DFT results

Cu2Mn2Ga2Se5S [P1] was studied in DFT (PBEsol) (remark: not the ground state), where its ρ equals 5.116 g/cm^3, its average nearest-neighbor distance ⟨dNN⟩ equals 2.351 Å, its a-axis length equals 6.826 Å, its unit cell dimension b equals 6.838 Å, its cell parameter along the c axis equals 6.839 Å and its avg. distance from S to its 4 NNs equals 2.272 Å.
Within HISS+SOC, BaPt2GeBi(010) surface [P2_1/m] (4.7 Å slab) (remark: doubtful: it includes the strain energy of another functional's geometry) is found to have a surface energy per unit area of 0.59 J/m^2.
Within GFN1-xTB (tight binding), As incorporated on the Ge sublattice (site 4 of 4) in Ge4C [P-1] (on 1 of 24 sublattice sites) is found to have a density of electronic states g(E) within roughly 0.4 eV on either side of the Fermi level of 0.203 states/eV per atom.
Within DFT (PBEsol), a neutral Ca interstitial in CaLa9Y2 [P4/mmm] (calculated in a cell of 24 atoms) is found to have a density of electronic states g(E) within roughly 0.4 eV on either side of the Fermi level of 1.280 states/eV per atom.
Pt2Ni3(101) surface [I4/mmm] (5.3 Å slab) was studied in DFT (r2SCAN) (remark: doubtful), where its density of electronic states g(E) within roughly 0.2 eV on either side of the Fermi level equals 0.988 states/eV per atom.
Within DFT (PBEsol), Mo incorporated on the Si sublattice in ditantalum silicide (Ta2Si) [I4/mcm] (on 1 of 8 sublattice sites) is found to have a ΔE_sub of 3.11 eV.
Within hybrid DFT (HSE06), Nb2VO6 [P4_2/mnm] (remark: not the ground state) is found to have a density of electronic states g(E) within roughly 0.4 eV on either side of the Fermi level of 0.030 states/eV per atom, a spin polarization near EF of 89.88 % and a largest on-site spin moment of 2.264 Bohr magnetons.
The (100) surface of CsRbPdSe2 [Imm2] (11.5 Å film) was studied in DFT (PBEsol), where its surface energy per unit area equals 0.65 J/m^2.
Within DFT (PBEsol), a neutral Au vacancy in PtAu2Zn [P4/mmm] (32-atom cell, from the pure elements) is found to have a formation energy of 1.01 eV.
N incorporated on the O sublattice in Y2BiO2 [I4/mmm] (on 1 of 10 sublattice sites) was studied in DFT (r2SCAN) (remark: doubtful), where its density of electronic states g(E) within roughly 0.4 eV on either side of the Fermi level equals 0.135 states/eV per atom.
Within MACE-MPA-0+D3(BJ) (machine-learned potential), a neutral vacant Zn site (site 1 of 2) in MgZnO2 [P-42_1m] (32-atom supercell, elemental reference states) is found to have a formation energy of 4.83 eV.
TaFeB4 [P6/mmm] was studied in PBEsol+SOC, where its density of electronic states g(E) within roughly 0.2 eV on either side of the Fermi level equals 0.395 states/eV per atom.